{"formula": "GaAl3N4", "sg": "Pmn21", "case": "p-type conduction", "xc": "r2SCAN + SOC", "thermoelectric power at 300 K and a carrier density of 1e+18 cm⁻³ [uV/K]": 550, "thermoelectric power at 300 K and a carrier density of 1e+19 cm⁻³ [uV/K]": 354, "thermoelectric power at 300 K and a carrier density of 1e+20 cm⁻³ [uV/K]": 175, "thermoelectric power at 300 K and a carrier density of 1e+21 cm⁻³ [uV/K]": 92}
{"formula": "ScNbCo2Bi2", "sg": "Pmn21", "case": "electrons", "xc": "r2SCAN + SOC", "remark": "The undoped crystal's own electrons and holes change the coefficient by 10 μV/K or more up to 10¹⁸ per cm³ at 600 K and up to 10¹⁹ at 900 K, and the second set's often at heavier doping and lower temperature too. Those values hang on the gap, and on giving electrons and holes the same relaxation time. HSE06 gives these bands a gap of 1.01 eV", "thermoelectric power at 300 K and a carrier density of 1e+18 cm⁻³ [uV/K]": -655, "thermoelectric power at 300 K and a carrier density of 1e+19 cm⁻³ [uV/K]": -457, "thermoelectric power at 300 K and a carrier density of 1e+20 cm⁻³ [uV/K]": -264, "thermoelectric power at 300 K and a carrier density of 1e+21 cm⁻³ [uV/K]": -101}
{"formula": "Na2BeF4", "sg": "P21/c", "case": "conduction-band electrons", "xc": "r2SCAN + SOC", "thermoelectric power at 300 K and a carrier density of 1e+18 cm⁻³ [uV/K]": -433, "thermoelectric power at 300 K and a carrier density of 1e+19 cm⁻³ [uV/K]": -240, "thermoelectric power at 300 K and a carrier density of 1e+20 cm⁻³ [uV/K]": -83}
{"formula": "VO(AsO4)", "sg": "Pnma", "case": "p-type conduction", "xc": "r2SCAN + SOC", "thermoelectric power at 300 K and a carrier density of 1e+18 cm⁻³ [uV/K]": 724, "thermoelectric power at 300 K and a carrier density of 1e+19 cm⁻³ [uV/K]": 526, "thermoelectric power at 300 K and a carrier density of 1e+20 cm⁻³ [uV/K]": 328, "thermoelectric power at 300 K and a carrier density of 1e+21 cm⁻³ [uV/K]": 134}
{"formula": "KAsO2", "sg": "Pbcm", "case": "p-type conduction", "xc": "r2SCAN + SOC", "remark": "The holes are so heavy that they may hop rather than move in bands, which the calculation assumes", "thermoelectric power at 300 K and a carrier density of 1e+18 cm⁻³ [uV/K]": 790, "thermoelectric power at 300 K and a carrier density of 1e+19 cm⁻³ [uV/K]": 592, "thermoelectric power at 300 K and a carrier density of 1e+20 cm⁻³ [uV/K]": 395, "thermoelectric power at 300 K and a carrier density of 1e+21 cm⁻³ [uV/K]": 203}
{"formula": "Na3BS3", "sg": "C2/c", "case": "p-type conduction", "xc": "r2SCAN + SOC", "thermoelectric power at 300 K and a carrier density of 1e+18 cm⁻³ [uV/K]": 714, "thermoelectric power at 300 K and a carrier density of 1e+19 cm⁻³ [uV/K]": 516, "thermoelectric power at 300 K and a carrier density of 1e+20 cm⁻³ [uV/K]": 320, "thermoelectric power at 300 K and a carrier density of 1e+21 cm⁻³ [uV/K]": 143}
{"formula": "Pr2BiN", "sg": "P4/nmm", "case": "conduction-band electrons", "xc": "r2SCAN + SOC", "remark": "The undoped crystal's own electrons and holes change the coefficient by 10 μV/K or more up to 10²⁰ per cm³ at 300 K, up to 10²⁰ at 600 K and up to 10²¹ at 900 K, and the second set's often at heavier doping and lower temperature too. Those values, of which some even have their sign reversed, hang on the overlap, and on giving electrons and holes the same relaxation time. r2SCAN can close a real gap. In the DFT code and without spin-orbit coupling, HSE06 gives these bands no gap", "thermoelectric power at 300 K and a carrier density of 1e+18 cm⁻³ [uV/K]": 7, "thermoelectric power at 300 K and a carrier density of 1e+19 cm⁻³ [uV/K]": 7, "thermoelectric power at 300 K and a carrier density of 1e+20 cm⁻³ [uV/K]": 5, "thermoelectric power at 300 K and a carrier density of 1e+21 cm⁻³ [uV/K]": -26}
{"formula": "HgCdTe2", "sg": "P3m1", "case": "conduction-band electrons", "xc": "HSE06 + SOC", "thermoelectric power at 300 K and a carrier density of 1e+18 cm⁻³ [uV/K]": -119, "thermoelectric power at 300 K and a carrier density of 1e+19 cm⁻³ [uV/K]": -40}
{"formula": "Bi2O2(SO4)", "sg": "C2/c", "case": "conduction-band electrons", "xc": "HSE06 + SOC", "thermoelectric power at 300 K and a carrier density of 1e+18 cm⁻³ [uV/K]": -536, "thermoelectric power at 300 K and a carrier density of 1e+19 cm⁻³ [uV/K]": -340, "thermoelectric power at 300 K and a carrier density of 1e+20 cm⁻³ [uV/K]": -160, "thermoelectric power at 300 K and a carrier density of 1e+21 cm⁻³ [uV/K]": -65}
{"formula": "RbAuF6", "sg": "R-3", "case": "p-type conduction", "xc": "HSE06 + SOC", "remark": "The holes are so heavy that they may hop rather than move in bands, which the calculation assumes", "thermoelectric power at 300 K and a carrier density of 1e+18 cm⁻³ [uV/K]": 849, "thermoelectric power at 300 K and a carrier density of 1e+19 cm⁻³ [uV/K]": 650, "thermoelectric power at 300 K and a carrier density of 1e+20 cm⁻³ [uV/K]": 452, "thermoelectric power at 300 K and a carrier density of 1e+21 cm⁻³ [uV/K]": 251}
{"formula": "Sn2TeSe6", "sg": "C2/m", "case": "conduction-band electrons", "xc": "r2SCAN + SOC", "remark": "The undoped crystal's own electrons and holes change the coefficient by 10 μV/K or more up to 10¹⁹ per cm³ at 600 K and up to 10²⁰ at 900 K, and the second set's often at heavier doping and lower temperature too. Those values hang on the gap, and on giving electrons and holes the same relaxation time. r2SCAN usually makes a gap too narrow. HSE06 gives these bands a gap of 0.58 eV", "thermoelectric power at 300 K and a carrier density of 1e+18 cm⁻³ [uV/K]": -463, "thermoelectric power at 300 K and a carrier density of 1e+19 cm⁻³ [uV/K]": -273, "thermoelectric power at 300 K and a carrier density of 1e+20 cm⁻³ [uV/K]": -116, "thermoelectric power at 300 K and a carrier density of 1e+21 cm⁻³ [uV/K]": -30}
{"formula": "Bi2SeS2", "sg": "R-3m", "case": "electrons", "xc": "HSE06 + SOC", "thermoelectric power at 300 K and a carrier density of 1e+18 cm⁻³ [uV/K]": -321, "thermoelectric power at 300 K and a carrier density of 1e+19 cm⁻³ [uV/K]": -147, "thermoelectric power at 300 K and a carrier density of 1e+20 cm⁻³ [uV/K]": -49}
{"formula": "Sr3In2P4", "sg": "Pnnm", "case": "conduction-band electrons", "xc": "HSE06 + SOC", "thermoelectric power at 300 K and a carrier density of 1e+18 cm⁻³ [uV/K]": -282, "thermoelectric power at 300 K and a carrier density of 1e+19 cm⁻³ [uV/K]": -127, "thermoelectric power at 300 K and a carrier density of 1e+20 cm⁻³ [uV/K]": -95}
{"formula": "UO2(H2AsO4)2·H2O", "sg": "C2/c", "case": "conduction-band electrons", "xc": "HSE06 + SOC", "remark": "The electrons are so heavy that they may hop rather than move in bands, which the calculation assumes", "thermoelectric power at 300 K and a carrier density of 1e+18 cm⁻³ [uV/K]": -794, "thermoelectric power at 300 K and a carrier density of 1e+19 cm⁻³ [uV/K]": -596, "thermoelectric power at 300 K and a carrier density of 1e+20 cm⁻³ [uV/K]": -397, "thermoelectric power at 300 K and a carrier density of 1e+21 cm⁻³ [uV/K]": -192}
{"formula": "Zn2P2Se6", "sg": "R-3", "case": "p-type conduction", "xc": "r2SCAN + SOC", "thermoelectric power at 300 K and a carrier density of 1e+18 cm⁻³ [uV/K]": 598, "thermoelectric power at 300 K and a carrier density of 1e+19 cm⁻³ [uV/K]": 400, "thermoelectric power at 300 K and a carrier density of 1e+20 cm⁻³ [uV/K]": 203, "thermoelectric power at 300 K and a carrier density of 1e+21 cm⁻³ [uV/K]": 43}
{"formula": "Ir2Se3", "sg": "R-3c", "case": "p-type conduction", "xc": "r2SCAN + SOC", "remark": "The undoped crystal's own electrons and holes change the coefficient by 10 μV/K or more up to 10¹⁸ per cm³ at 600 K and up to 10¹⁹ at 900 K, and the second set's often at heavier doping and lower temperature too. Those values hang on the gap, and on giving electrons and holes the same relaxation time. r2SCAN usually makes a gap too narrow. HSE06 gives these bands a gap of 1.07 eV", "thermoelectric power at 300 K and a carrier density of 1e+18 cm⁻³ [uV/K]": 390, "thermoelectric power at 300 K and a carrier density of 1e+19 cm⁻³ [uV/K]": 210, "thermoelectric power at 300 K and a carrier density of 1e+20 cm⁻³ [uV/K]": 128, "thermoelectric power at 300 K and a carrier density of 1e+21 cm⁻³ [uV/K]": 83}
{"formula": "SrGa2B2O7", "sg": "Cmcm", "case": "electrons", "xc": "r2SCAN + SOC", "thermoelectric power at 300 K and a carrier density of 1e+18 cm⁻³ [uV/K]": -386, "thermoelectric power at 300 K and a carrier density of 1e+19 cm⁻³ [uV/K]": -196, "thermoelectric power at 300 K and a carrier density of 1e+20 cm⁻³ [uV/K]": -60}
{"formula": "KTl", "sg": "P63/mmc", "case": "conduction-band electrons", "xc": "r2SCAN + SOC", "remark": "The undoped crystal's own electrons and holes change the coefficient by 10 μV/K or more up to 10¹⁹ per cm³ at 300 K, up to 10²⁰ at 600 K and up to 10²⁰ at 900 K, and the second set's often at heavier doping and lower temperature too. Those values, of which some even have their sign reversed, hang on the overlap, and on giving electrons and holes the same relaxation time. r2SCAN can close a real gap. HSE06 gives these bands no gap", "thermoelectric power at 300 K and a carrier density of 1e+18 cm⁻³ [uV/K]": 20, "thermoelectric power at 300 K and a carrier density of 1e+19 cm⁻³ [uV/K]": -18, "thermoelectric power at 300 K and a carrier density of 1e+20 cm⁻³ [uV/K]": -78, "thermoelectric power at 300 K and a carrier density of 1e+21 cm⁻³ [uV/K]": -63}
{"formula": "Ba2MgAsP", "sg": "Cmc21", "case": "p-type conduction", "xc": "HSE06 + SOC", "thermoelectric power at 300 K and a carrier density of 1e+18 cm⁻³ [uV/K]": 450, "thermoelectric power at 300 K and a carrier density of 1e+19 cm⁻³ [uV/K]": 258, "thermoelectric power at 300 K and a carrier density of 1e+20 cm⁻³ [uV/K]": 109, "thermoelectric power at 300 K and a carrier density of 1e+21 cm⁻³ [uV/K]": 31}
{"formula": "Th3P4-type Th3Sb4", "case": "conduction-band electrons", "xc": "HSE06 + SOC", "thermoelectric power at 300 K and a carrier density of 1e+18 cm⁻³ [uV/K]": -3, "thermoelectric power at 300 K and a carrier density of 1e+19 cm⁻³ [uV/K]": -144, "thermoelectric power at 300 K and a carrier density of 1e+20 cm⁻³ [uV/K]": -63, "thermoelectric power at 300 K and a carrier density of 1e+21 cm⁻³ [uV/K]": -34}
{"formula": "InGeTaO6", "sg": "P-31c", "case": "conduction-band electrons", "xc": "HSE06 + SOC", "thermoelectric power at 300 K and a carrier density of 1e+18 cm⁻³ [uV/K]": -377, "thermoelectric power at 300 K and a carrier density of 1e+19 cm⁻³ [uV/K]": -189, "thermoelectric power at 300 K and a carrier density of 1e+20 cm⁻³ [uV/K]": -60, "thermoelectric power at 300 K and a carrier density of 1e+21 cm⁻³ [uV/K]": -50}
{"formula": "InSb2S4F", "sg": "C2/m", "case": "p-type conduction", "xc": "r2SCAN + SOC", "thermoelectric power at 300 K and a carrier density of 1e+18 cm⁻³ [uV/K]": 593, "thermoelectric power at 300 K and a carrier density of 1e+19 cm⁻³ [uV/K]": 395, "thermoelectric power at 300 K and a carrier density of 1e+20 cm⁻³ [uV/K]": 202, "thermoelectric power at 300 K and a carrier density of 1e+21 cm⁻³ [uV/K]": 44}
{"formula": "Bi4V2O11", "sg": "Cm", "case": "conduction-band electrons", "xc": "HSE06 + SOC", "thermoelectric power at 300 K and a carrier density of 1e+18 cm⁻³ [uV/K]": -561, "thermoelectric power at 300 K and a carrier density of 1e+19 cm⁻³ [uV/K]": -365, "thermoelectric power at 300 K and a carrier density of 1e+20 cm⁻³ [uV/K]": -185, "thermoelectric power at 300 K and a carrier density of 1e+21 cm⁻³ [uV/K]": -54}
{"formula": "SrZn2N2", "sg": "P-3m1", "case": "holes", "xc": "HSE06 + SOC", "thermoelectric power at 300 K and a carrier density of 1e+18 cm⁻³ [uV/K]": 543, "thermoelectric power at 300 K and a carrier density of 1e+19 cm⁻³ [uV/K]": 347, "thermoelectric power at 300 K and a carrier density of 1e+20 cm⁻³ [uV/K]": 167, "thermoelectric power at 300 K and a carrier density of 1e+21 cm⁻³ [uV/K]": 62}
{"formula": "AsSeI", "sg": "P21/c", "case": "conduction-band electrons", "xc": "r2SCAN + SOC", "thermoelectric power at 300 K and a carrier density of 1e+18 cm⁻³ [uV/K]": -514, "thermoelectric power at 300 K and a carrier density of 1e+19 cm⁻³ [uV/K]": -319, "thermoelectric power at 300 K and a carrier density of 1e+20 cm⁻³ [uV/K]": -151, "thermoelectric power at 300 K and a carrier density of 1e+21 cm⁻³ [uV/K]": -51}
{"formula": "MgCdTe2", "sg": "Cm", "case": "conduction-band electrons", "xc": "r2SCAN + SOC", "thermoelectric power at 300 K and a carrier density of 1e+18 cm⁻³ [uV/K]": -260, "thermoelectric power at 300 K and a carrier density of 1e+19 cm⁻³ [uV/K]": -98, "thermoelectric power at 300 K and a carrier density of 1e+20 cm⁻³ [uV/K]": -26}
{"formula": "Na2PdH2", "sg": "I4/mmm", "case": "p-type conduction", "xc": "r2SCAN + SOC", "remark": "The undoped crystal's own electrons and holes change the coefficient by 10 μV/K or more up to 10²⁰ per cm³ at 300 K, up to 10²¹ at 600 K and up to 10²¹ at 900 K, and the second set's often at heavier doping and lower temperature too. Those values, of which some even have their sign reversed, hang on the overlap, and on giving electrons and holes the same relaxation time. r2SCAN can close a real gap. HSE06 gives these bands no gap", "thermoelectric power at 300 K and a carrier density of 1e+18 cm⁻³ [uV/K]": -28, "thermoelectric power at 300 K and a carrier density of 1e+19 cm⁻³ [uV/K]": -28, "thermoelectric power at 300 K and a carrier density of 1e+20 cm⁻³ [uV/K]": -28, "thermoelectric power at 300 K and a carrier density of 1e+21 cm⁻³ [uV/K]": 14}
{"formula": "SrZrSe3", "sg": "Pnma", "case": "conduction-band electrons", "xc": "r2SCAN + SOC", "remark": "The undoped crystal's own electrons and holes change the coefficient by 10 μV/K or more up to 10¹⁹ per cm³ at 600 K and up to 10¹⁹ at 900 K, and the second set's often at heavier doping and lower temperature too. Those values hang on the gap, and on giving electrons and holes the same relaxation time. r2SCAN usually makes a gap too narrow. HSE06 gives these bands a gap of 0.69 eV", "thermoelectric power at 300 K and a carrier density of 1e+18 cm⁻³ [uV/K]": -449, "thermoelectric power at 300 K and a carrier density of 1e+19 cm⁻³ [uV/K]": -255, "thermoelectric power at 300 K and a carrier density of 1e+20 cm⁻³ [uV/K]": -94, "thermoelectric power at 300 K and a carrier density of 1e+21 cm⁻³ [uV/K]": -19}
{"formula": "BaSrO2", "sg": "P4/mmm", "case": "p-type conduction", "xc": "r2SCAN + SOC", "thermoelectric power at 300 K and a carrier density of 1e+18 cm⁻³ [uV/K]": 576, "thermoelectric power at 300 K and a carrier density of 1e+19 cm⁻³ [uV/K]": 379, "thermoelectric power at 300 K and a carrier density of 1e+20 cm⁻³ [uV/K]": 197, "thermoelectric power at 300 K and a carrier density of 1e+21 cm⁻³ [uV/K]": 77}
{"formula": "Sr3Ca3As4P2", "sg": "P-62m", "case": "conduction-band electrons", "xc": "HSE06 + SOC", "thermoelectric power at 300 K and a carrier density of 1e+18 cm⁻³ [uV/K]": -416, "thermoelectric power at 300 K and a carrier density of 1e+19 cm⁻³ [uV/K]": -228, "thermoelectric power at 300 K and a carrier density of 1e+20 cm⁻³ [uV/K]": -89, "thermoelectric power at 300 K and a carrier density of 1e+21 cm⁻³ [uV/K]": -37}
{"formula": "PbCdO3", "sg": "Pnma", "case": "p-type conduction", "xc": "r2SCAN + SOC", "remark": "The undoped crystal's own electrons and holes change the coefficient by 10 μV/K or more up to 10¹⁹ per cm³ at 300 K, up to 10²⁰ at 600 K and up to 10²¹ at 900 K, and the second set's often at heavier doping and lower temperature too. Those values, of which some even have their sign reversed, hang on the gap, and on giving electrons and holes the same relaxation time. r2SCAN usually makes a gap too narrow. HSE06 gives these bands a gap of 0.80 eV", "thermoelectric power at 300 K and a carrier density of 1e+18 cm⁻³ [uV/K]": -216, "thermoelectric power at 300 K and a carrier density of 1e+19 cm⁻³ [uV/K]": 385, "thermoelectric power at 300 K and a carrier density of 1e+20 cm⁻³ [uV/K]": 376, "thermoelectric power at 300 K and a carrier density of 1e+21 cm⁻³ [uV/K]": 202}
{"formula": "Ca6TeSe5", "sg": "C2/m", "case": "conduction-band electrons", "xc": "HSE06 + SOC", "thermoelectric power at 300 K and a carrier density of 1e+18 cm⁻³ [uV/K]": -486, "thermoelectric power at 300 K and a carrier density of 1e+19 cm⁻³ [uV/K]": -290, "thermoelectric power at 300 K and a carrier density of 1e+20 cm⁻³ [uV/K]": -118, "thermoelectric power at 300 K and a carrier density of 1e+21 cm⁻³ [uV/K]": -27}